Calculated properties

crystal & case & functional & remark & integrated IR absorption intensity per cell, polarised along the surface normal [km/mol] \\
\hline
amorphous SiO2 surface with 4.1 fluorine atoms per square nanometer & band of the Si-F stretch of F bonded to Si (mixed with the motion of the slab's own bonds; 4 modes per cell), lateral cell size 1.5 nm² & rev-vdW-DF2 & not checked against measurements; one small patch, and a learned potential made the glass & 160 \\
clean Si(001)-2×1 & band of the Si-H stretch of SiH bonded to three Si (one mode per cell) at the reacting site after the step SiH3CH3(g) → SiH2CH3* + H* (at the two atoms of one dimer (bare Si and bare Si)), 2.4 nm² cell & r2SCAN+rVV10 & not checked against measurements; this method's intensities are noisy on Si and Ge, and weak ones by twofold or more; the product may have lower forms & 15 \\